Simulation summary

1. CoVSe4 [Cmmm], at 10 GPa: DFT (LDA) lattice constant a 7.650 Å, lattice constant b 7.811 Å, lattice constant c 3.370 Å, density 7.021 g/cm³, mean distance to the nearest neighbour 2.270 Å, shortest distance from Se to its first shell of neighbours 2.259 Å